Task: estimate the optB88-vdW//rev-vdW-DF2 result for surface decomposition of SiI2* to SiI* + I* on the Si termination of NbSi2(10-12) (remark: the same calculation in rev-vdW-DF2 missed its lab check; the surface itself rearranges).
Answer: barrier height from the adsorbed reactant to the transition state 0.03 eV

Task: estimate the B2GP-PLYP-D3(BJ)//ωB97X-D3(BJ) result for the gas-phase ion-pair formation e⁻ + GeH3(NEtMe) → GeH3⁻ + NEtMe⁺ (rearranged) + e⁻ (remark: not checked against measurements).
Answer: E_th (thermochemical, 0 K) 6.68 eV

Q: What does ωB97M-V/SMD//B3LYP-D4 with no outer waters give for aqueous [Zr(C4H3O6)(OH)(H2O)3] (pentagonal bipyramidal, singlet, ligand bound by 1 alcohol O and 2 carboxyl O, protonated at alcohol O; ligand, in any protonation state: L-tartrate)?
A: The Zr IAO atomic charge is 1.71 e, the intrinsic atomic orbital charge on the L-tartrate ligand is -1.91 e, the mean IAO fragment charge per aquo ligand is 0.19 e, the hydroxide ligand IAO charge is -0.37 e and the charge of the most positive hydrogen atom in the intrinsic atomic orbital basis is 0.442 e.

Q: What does r2SCAN give for Cr interstitial migration in indium gallium zinc oxide (P2/m, #10) (with its cations ordered, path: the lowest for long-range travel along one line, charge +3) (remark: depends on the cell's size; a rival form or path lies close; the supercell may bias an open shell's anisotropy; not checked against measurements)?
A: The lowest eigenvalue of the saddle-point elastic dipole tensor relative to the orientation-averaged ground state (positive for lattice expansion) is -10.7 eV, the middle principal value of the elastic dipole difference between the transition state and the orientational average of the ground state, positive for expansion is 2.4 eV and the largest eigenvalue of ΔP_ij = P_ij(saddle) − ⟨P_ij(ground state)⟩ averaged over orientations (positive for lattice expansion) is 8.9 eV.

Task: estimate the r2SCAN on HSE06 geometries result for substitutional Sb on the Hf site in hafnium zirconate (Pc, #7) (polar orthorhombic phase, Hf and Zr in alternate (001) planes, charge -2, spin 1/2, about C1 symmetry, nucleus: O with 2 Zr at 2.00 to 2.23 Å and 1 Hf at 2.11 Å, 2.23 Å from the atom with the most spin) (remark: this charge is never the stable one; a lower, rearranged state exists; in a test radical the isotropic part was over 25% off the all-electron value).
Answer: a_iso(¹⁷O) -14.8 MHz and electron–nuclear dipolar coupling constant T for ¹⁷O (A∥ = A_iso + 2T) -3.60 MHz

Q: What does B2GP-PLYP-D3(BJ)//ωB97X-D3(BJ) give for the gas-phase dissociative electron attachment e⁻ + SbHMe2 → SbMe2 + H⁻ (remark: not checked against measurements)?
A: The E_th (thermochemical, 0 K) is 2.21 eV.

Q: What does PBEsol ΔSCF on r2SCAN+rVV10 geometries give for an I atom (in ISi; bonded to Si) of reacted SiI4 (split into ISi (on Cu) and 3 × I (on Cu)) on clean Cu(111) surface (at a coverage of 1.14/nm²) (remark: not checked against measurements; other products may be lower; a charge-transfer final state, so the main line may lie higher)?
A: The ΔBE(I 3d5/2) vs. I bonded to Si in SiI4(g) (adsorbate-free surface work function Φ added) is -1.98 eV.

Task: estimate the B2GP-PLYP-D3(BJ)//ωB97X-D3(BJ) result for the gas-phase dissociation GeMeEt → GeEt + CH3 (remark: not checked against measurements).
Answer: BDE at 0 K 2.69 eV